TeSe2 in P21 by r²SCAN+rVV10 and r²SCAN → frequency of the strongest IR mode 99 1/cm, IR intensity of the most intense mode 141 km/mol, total infrared intensity 351 km/mol, maximum polar-mode LO frequency ω_LO 227 1/cm
CuLi3O3 in #136 by r2SCAN → frequency of the strongest IR mode 595 1/cm, IR intensity of the most intense mode 1014 km/mol, total infrared intensity 3192 km/mol, maximum polar-mode LO frequency ω_LO 703 1/cm
B2MnO6Sr in #148 by r²SCAN+U and HSE06 → frequency of the strongest IR mode 1195 1/cm, IR intensity of the most intense mode 8006 km/mol, total infrared intensity 11711 km/mol, maximum polar-mode LO frequency ω_LO 1379 1/cm
Ca5Sb3F in I4/mcm by r²SCAN+rVV10 and r²SCAN → frequency of the strongest IR mode 140 1/cm, IR intensity of the most intense mode 1026 km/mol, total infrared intensity 3459 km/mol, maximum polar-mode LO frequency ω_LO 330 1/cm
Bi6O20SrV4 in #2 by r2SCAN → frequency of the strongest IR mode 770 1/cm, IR intensity of the most intense mode 5302 km/mol, total infrared intensity 35555 km/mol, maximum polar-mode LO frequency ω_LO 918 1/cm
B2BaO4 in #161 by r2SCAN → frequency of the strongest IR mode 1258 1/cm, IR intensity of the most intense mode 1734 km/mol, total infrared intensity 5316 km/mol, maximum polar-mode LO frequency ω_LO 1548 1/cm
O7Si2SnZr in #5 by r2SCAN → frequency of the strongest IR mode 866 1/cm, IR intensity of the most intense mode 2465 km/mol, total infrared intensity 12359 km/mol, maximum polar-mode LO frequency ω_LO 1083 1/cm
MgS2Zn in #156 by r2SCAN → frequency of the strongest IR mode 366 1/cm, IR intensity of the most intense mode 459 km/mol, total infrared intensity 1334 km/mol, maximum polar-mode LO frequency ω_LO 416 1/cm